Calculated properties

According to RPBE//rev-vdW-DF2, hydrogen loss from adsorbed SiHC(CH3)(NCH3)2 (SiHC(CH3)(NCH3)2* → SiC(CH3)(NCH3)2* + H*) on the Ni/Si-terminated NiSi(010) slab with bulk axes b < a < c (remark: the surface itself rearranges) has an activation barrier from the adsorbed reactant of 0.45 eV.
According to LAK on r2SCAN geometries, a Zn atom (neighbours O at 2.08, 2.13, 2.15 and 2.15 Å; H at 1.58 Å; nearest metal Zn at 2.73 Å; 1.58 Å from the defect) at an O vacancy with one H 2.7 Å away (charge -1; as H on metal; the missing O was bonded to 1 In and 3 Zn; the metals nearest to the vacant site are In at 1.4 Å, Zn at 2.2 Å, Zn at 2.4 Å, Zn at 3.0 Å and In at 3.2 Å) in a-InGaZnO4 (remark: such values missed their lab check; a learned potential made the glass; metals trap two of the electrons, and in HSE06 such forms are almost never as stable as charge +1; includes a lasting rearrangement of the glass) has a quadrupole coupling C_Q of ⁶⁷Zn of -24.1 MHz and a field-gradient asymmetry η of 0.82.
At the PBEsol level, the band of the wag of BH2 bonded to B (mixed with the wag of H bonded to two B; torsion of BH2 bonded to B; one mode per cell) at the reacting site after the step Si-H* + B2H6 → Si-B2H5* + H2 on H-terminated Si(100)-(2×1) (one H per dimer atom) (1.2 nm² surface cell) (remark: not checked against measurements; the product may have lower forms; rough, from few k-points) shows an infrared intensity (per cell, summed over both in-plane directions) of 5.9 km/mol.
At the HSE06 level, a substitutional N impurity at the Se site (N_Se) in cubic Zn4SeS3 in P-43m (ordered phase of the alloy) (remark: not converged with the cell's size; a lower state may be missing; a charge may not be stable; the host's gap may be too narrow; not checked against measurements) shows a transition level above valence band (+1/0) of 0.05 eV and a transition level below conduction band (+1/0) of 2.99 eV.
According to DD-PBE0 on HSE06 geometries, a substitutional Ru impurity at the Si site (Ru_Si) in 4H-silicon carbide in P6_3mc (4H polytype, charge -1, spin 1/2, on the hexagonal site of Si, about Cs symmetry, nucleus: Ru with 4 C at 2.00 to 2.07 Å, part of the defect and with the most spin) has a net spin on the atom (in its Voronoi cell) of 0.422 electrons.
According to r2SCAN-D4//ωB97X-D3(BJ), the oxidative addition of SiH2Cl2 at the Ir centre of Ir(Me-amd)(CO)2 in the gas phase to yield Ir(Me-amd)(SiH2Cl)Cl(CO)2 (Me-amd: N,N'-dimethylacetamidinate) (remark: the same calculation in ωB97M-V missed its lab check on transition metals' reaction enthalpies; the path may end in a higher isomer of the product) has a reaction enthalpy at 298 K of -42.3 kJ/mol.
According to HISS, the vacancy–In complex (Va_Ga–In_Ga) in gallium(III) nitride (GaN) (M_tot = 2 μ_B at q = -1, M_tot = 1 μ_B at q = -2, metastable state at q = -2) (remark: such values missed their lab check) has a vertical emission energy if radiative (electron capture at charge -1) of 1.03 eV, a vertical photoionization energy (electron release from charge -2) of 2.45 eV, a vertical emission energy if radiative (hole capture at charge -2) of 1.61 eV and a vertical photoionization energy (hole release from charge -1) of 3.03 eV.
At the HSE06 ΔSCF on r2SCAN geometries level, an In atom (with a share of the trapped electrons; neighbours O at 2.17, 2.26, 2.27 and 2.43 Å; nearest metal Zn at 2.80 Å; 1.64 Å from the defect) at an O vacancy (charge 0; the missing O was bonded to 1 In and 2 Zn; nearest metals Zn at 1.6 Å, In at 1.6 Å, Zn at 1.9 Å, Ga at 3.4 Å and Ga at 3.6 Å) in a-InGaZnO (In:Ga:Zn = 1:2:1) (remark: not checked against measurements; a learned potential made the glass) shows a core-level In 3d binding-energy shift (relative to its element's mean in the defect-free film) of -0.27 eV.
At the r2SCAN with a full core hole level, an O atom (neighbours Ga at 1.84 Å (which has 3 O), Ga at 1.86 Å (4 O), Zn at 1.87 Å (4 O); 2.96 Å from the defect) at an O vacancy (charge 0; the missing O was bonded to 3 Ga; nearest metals Ga at 1.5 Å, Ga at 1.6 Å, Ga at 2.2 Å, Ga at 3.4 Å and Ga at 3.7 Å) in a-GaZnO (Ga:Zn = 5:1) (1 eV line broadening, absolute energy scale set by the measured peak of ZnO) (remark: not checked against measurements; a learned potential made the glass) shows a peak cross-section of the O K-edge absorption (1st of 3 peaks) of 1.24 Mb, a peak cross-section of the O K-edge absorption (2nd of 3 peaks) of 1.00 Mb and a peak cross-section of the O K-edge absorption (3rd of 3 peaks) of 0.38 Mb.
At the r2SCAN level, an O atom (bonded to 2 Ga and 1 Zn; 2.84 Å from the defect) at an O vacancy (charge 0; the missing O was bonded to 3 Ga; nearest metals Ga at 1.5 Å, Ga at 1.7 Å, Ga at 2.5 Å, Ga at 3.3 Å and Ga at 3.5 Å) in a-InGaZnO (In:Ga:Zn = 1:4:1) (remark: not checked against measurements; a learned potential made the glass; with the core hole its sign may differ) shows an initial-state O 1s binding-energy shift (relative to its element's mean in the defect-free film) of -0.42 eV and an initial-state O 1s binding-energy shift (relative to the same atom without the defect) of 0.12 eV.
At the r2SCAN level, a single interstitial W atom in a-HfAl2O5 (q = +1, ensemble mean over amorphous models, lowest-energy site in each) (remark: this method missed its lab check; a learned potential made the glass) shows a distance from W to its nearest atom of 1.99 Å.
According to a mean-field microkinetic model on r2SCAN+rVV10//rev-vdW-DF2 (worse than guessing on published processes), thermal ALD of W on W(110) from W(CH3)6, then O2 (doses: 10 Pa for 2 s then 100 Pa for 10 s, with 5 s purges) (remark: this model missed its lab check; the growth of metal is probably false, as such processes give oxides; the model has no sink for the precursor's carbon, so any that stays limits growth; no sign that the precursor is stable; saturation is unsure, as dense layers rebuild the surface) has a highest temperature of the ALD window (scanned from 50 to 400 °C) of 400 °C.